According to r2SCAN meta-GGA, Ba2Pt3ZnSi4 (P-4m2) has a modulus of the zinc nuclear quadrupole coupling e²Qq/h of 4.53 MHz and a maximum zinc nuclear quadrupole resonance (NQR) frequency of 1.36 MHz. According to r²SCAN+rVV10, Pd2AuTe4 (C2/m) has a nearest-neighbour bond length d(Pd–Te) of 2.71 Å and a nearest-neighbour bond length d(Au–Te) of 2.80 Å. According to r2SCAN meta-GGA, CsInF4 (Pbcm) has a nearest-neighbour bond length d(In–F) of 2.01 Å and a nearest-neighbour bond length d(Cs–F) of 2.97 Å. At the r2SCAN meta-GGA level, VMo7 (R-3m) shows a plasma frequency of 6.93 eV, a √⟨v_F²⟩ of 7.42 ×10⁵ m/s, a resistivity–mean free path product (ρλ) of 8.27 ×10⁻¹⁶ Ω m², a minimum plasma frequency of 6.87 eV, a largest intraband plasma frequency of 7.06 eV and a figure of merit ρλ along the optimal transport axis of 7.99 ×10⁻¹⁶ Ω m².